Simulation summary

r2SCAN meta-GGA gives the (100) Sn12Ge4Si surface (Fd-3m, cubic) a surface energy of 0.65 J/m2.

r²SCAN+rVV10 gives the (111) surface of Ag2HgSiO4 (Fmm2) a surface energy of 0.76 J/m2.